Q: What does PET-MAD-S 1.6 (machine-learned potential) give for a neutral Sn antisite on the Cu site (Sn_Cu) (site 1 of 3) in AuCuSn2 intermetallic (space group P1) (24-atom simulation cell, with respect to the elemental phases)?
A: The formation energy is 0.7 eV.

Task: estimate the HSE06 result for the (100) surface of Ba3Sr2Pt (space group Immm) (8.8 Å film).
Answer: density of states within about 0.2 eV of the Fermi level 0.778 states/eV per atom

Q: What does r2SCAN give for a (11-20) slab of magnesium lanthanum tin oxide MgLa2SnO6 (space group R-3) (slab thickness = 8.5 Å)?
A: The electron affinity is 3.0 eV.

Q: What does PBEsol give for a (11-20) slab of BaRhZn2 intermetallic (space group R3m) (slab thickness = 4.4 Å)?
A: The work function is 2.9 eV.

Task: estimate the SevenNet-0 (machine-learned potential) result for Lu2MoWN6 (space group R3).
Answer: highest zone-centre vibration of the computed cell 728.1 cm⁻¹ and energy of mixing from LuWN3 and LuMoN3 in the R3c structure -3.783 meV/atom

Q: What does HSE06 give for the (100) surface of Zn5S4Se (space group I-4m2) (7.7 Å film)?
A: The electron affinity is 3.1 eV.

Q: What does PBEsol give for a (11-20) slab of La6Co2Pd intermetallic (space group P-31m) (slab thickness = 10.4 Å)?
A: The work function is 2.7 eV.

Task: estimate the SevenNet-0+D3(BJ) (machine-learned potential) result for O-site N (N_O) (3-fold site) in SrMgS2O8 (space group R-3) (1-in-24 replacement).
Answer: substitution energy 4.6 eV

Q: What does PBEsol give for a neutral Mo vacancy (site 4 of 4) in TaMo4N5 (space group Amm2) (50-atom cell, from the pure elements)?
A: The formation energy is -0.2 eV.

Q: What does HSE06 give for a neutral O interstitial defect (O_i) in tantalum tungsten molybdenum nitride TaW3MoN5 (space group P3m1) (40-atom simulation cell, with respect to the elemental phases) (remark: doubtful: it includes the strain energy of another functional's geometry)?
A: The formation energy is 3.6 eV.

Task: estimate the r2SCAN result for a (110) slab of SrLa2Ag intermetallic (space group P4mm) (slab thickness = 8.0 Å).
Answer: work function 2.7 eV

Q: What does PBEsol give for a neutral P antisite on the Mn site (P_Mn) in barium manganese rhodium phosphide BaMnRhP2 (space group I-4m2) (supercell size: 25 atoms)?
A: The mean outward shift of the defect site's first shell of neighbours is 0.248 Å and the largest shift of a host atom is 0.254 Å.

Task: estimate the PBEsol result for 9R-BaRuO3.
Answer: density of states within about 0.4 eV of the Fermi level 0.591 states/eV per atom

Task: estimate the PBEsol result for Mg2Zn3S4Se (space group I-4m2).
Answer: bulk modulus 67 GPa

Q: What does r2SCAN give for Co2Cu5 (space group C2/m)?
A: The magnetic moment is 0.5 μB per atom.

Q: What does HSE06 give for a (110) slab of cesium zinc bromide CsZnBr3 (space group C2/m) (slab thickness = 7.7 Å)?
A: The ionization energy is 7.3 eV.